r²SCAN run on Ba2Si3O8 in P21, neutral Si-site vacancy, Si-rich finished: formation energy = 12.15 eV
r²SCAN run on AgHg2BSe4 in I-4, neutral Se-site vacancy, Se-rich finished: formation energy = 0.95 eV
r²SCAN run on K2TeSe3 in P21/c, neutral Se vacancy, Se-rich finished: formation energy = 0.82 eV
r²SCAN run on SnV2O7 in Pa-3, neutral O-site vacancy, O-rich finished: formation energy = 4.22 eV
r²SCAN run on Na2BeB2O5 in C2/c, neutral Be vacancy, Be-rich finished: formation energy = 8.93 eV
r2SCAN+rVV10 run on Rb2HgSe2 in Pbam, neutral Se-site vacancy, Se-rich finished: formation energy = 1.90 eV
r2SCAN+rVV10 run on CaZnO2 in Pnma, neutral Zn-site vacancy, Zn-rich finished: formation energy = 4.86 eV
r2SCAN+rVV10 run on Pm2InTe in Cmcm, neutral In-site vacancy, In-rich finished: formation energy = 2.65 eV
r²SCAN run on Ti5Si2C3 in R-3m, neutral Si-site vacancy, Si-rich finished: formation energy = 2.05 eV
r²SCAN run on TaMo3B2C2 in Amm2, neutral C-site vacancy, C-rich finished: formation energy = 0.43 eV
r²SCAN run on GdScO2 in R-3m, neutral O vacancy, O-rich finished: formation energy = 6.96 eV
r²SCAN run on PdZnIn in Cmcm, neutral Zn-site vacancy, Zn-rich finished: formation energy = 0.89 eV
HSE06 run on Na2CdSnS4 in I-4, neutral S-site vacancy, S-rich finished: formation energy = 1.97 eV
r²SCAN run on ilmenite-type CoTiO3, neutral O-site vacancy, O-rich finished: formation energy = 5.34 eV
r²SCAN run on SrRhPb in Pnma, neutral Sr-site vacancy, Sr-rich finished: formation energy = 2.66 eV
r2SCAN+rVV10 run on Ag2HgSnSe4 in Pmn21, neutral Se vacancy, Se-rich finished: formation energy = 1.29 eV